Calculations on Al2Ge2Tb in P-3m1 with DFT-r2SCAN yield a real dielectric function ε1(633 nm) of 7.1 and an imaginary part of the dielectric function at 633 nm of 14.

Calculations on LaCo2Cu in R-3m with DFT-r2SCAN yield a real dielectric function ε1(633 nm) of -2.1 and an imaginary part of the dielectric function at 633 nm of 21.

Calculations on PtSiY in P-6m2 with DFT-r2SCAN yield a real dielectric function ε1(633 nm) of -10 and an imaginary part of the dielectric function at 633 nm of 12.

With DFT-r2SCAN, we obtain for Nb4GaGe in P4/mcc a real dielectric function ε1(633 nm) of 2.3 and an imaginary part of the dielectric function at 633 nm of 24.